r²SCAN-D4//ωB97X-D3(BJ) predicts that the gas-phase dissociative ionization e⁻ + SbH(NEtMe)2 → SbH(NEtMe) + NEtMe⁺ (rearranged) + 2 e⁻ (remark: not checked against measurements) has a thermochemical threshold energy at 0 K of 7.22 eV.